* monoclinic HgCu2I3Br (No. 8): HSE calculated E_g^dir 1.69 eV, calculated E_gap with SO coupling 1.51 eV, calculated direct gap E_g,dir with spin-orbit coupling included 1.51 eV
* hexagonal lanthanum hydroxide: HSE calculated E_g^dir 5.41 eV, calculated E_gap with SO coupling 5.40 eV